DFT results

## Re_4 on single-layer WS2, energetically best arrangement flat on the substrate
r2SCAN+rVV10 results
shortest Re-Re distance within the cluster: 2.30 Å
shortest distance to a surface S atom: 2.30 Å
net Bader charge on the cluster: 0.93 e
net Hirshfeld spin moment on the cluster: 1.8 μB
adhesion energy against the free cluster frozen in this shape (positive if bound): 3.49 eV

## 6-atom Re nucleus on an Ag(111) substrate, lowest-energy 3D or upright configuration
r2SCAN+rVV10 results
shortest Re-Re distance within the cluster: 2.39 Å
shortest distance to a surface Ag atom: 2.68 Å
net Bader charge on the cluster: 0.55 e
net Hirshfeld spin moment on the cluster: 0.6 μB
adhesion energy against the free cluster frozen in this shape (positive if bound): 7.46 eV